DFT results

With PET-OMat-S (machine-learned potential), we obtain for Ca2AuZn2 (Immm) an arithmetic mean of the Voigt and Reuss shear moduli of 17.90 GPa, a Hill Young's modulus EH of 47.45 GPa, a Poisson's ratio (Voigt–Reuss–Hill average) of 0.326, a longitudinal sound velocity vl (polycrystalline) of 3.434 km/s, a polycrystalline shear wave velocity of 1.746 km/s and a ΘD (elastic) of 204.6 K.